{"compound": "Hf2ZrTiO8", "space_group": "I-4", "system": "neutral Zr-on-Hf antisite (4-fold site), 24-atom cell, from the pure elements", "method": "revTPSS", "remark": "doubtful: it includes the strain energy of another functional's geometry", "E_f [eV]": 0.26}
{"compound": "Ni₄SiGeO₈", "space_group": "F4̄3m, #216", "method": "MACE-MPA-0 (machine-learned potential)", "V/N [Å³ per atom]": 10.0}
{"compound": "HfTi3O8", "space_group": "C222", "system": "neutral Ti vacancy (site 1 of 2), 36-atom cell, from the pure elements", "method": "WC", "remark": "doubtful: it includes the strain energy of another functional's geometry", "E_f [eV]": 15.61}
{"compound": "B1 AlN", "system": "(001) face, 6.1 Å film", "method": "rSCAN", "remark": "doubtful: it includes the strain energy of another functional's geometry", "surface energy γ [J/m^2]": 1.51}
{"compound": "Ta₂W₂GeSi₇", "space_group": "Cm, #8", "system": "neutral N at an interstitial site, 36-atom cell, from the pure elements", "method": "r2SCAN", "E_f [eV]": 1.99}
{"compound": "NiIr", "space_group": "P4/mmm", "method": "PBEsol", "density of electronic states g(E) within roughly 0.4 eV on either side of the Fermi level [states/eV per atom]": 1.432}
{"compound": "wurtzite AlAs", "space_group": "P6₃mc, #186", "system": "(112̄0) face, 16.0 Å film", "observed": "AlAs (zincblende, F-43m): electron affinity 3.5 eV (298 K)", "method": "PBEsol", "electron affinity χ [eV]": 3.91}
{"compound": "Zn₂GaAl₃O₈", "space_group": "P1, #1", "system": "neutral Ga antisite on the Al site (site 1 of 3), 28-atom cell, from the pure elements", "method": "PBEsol", "E_f [eV]": 2.58}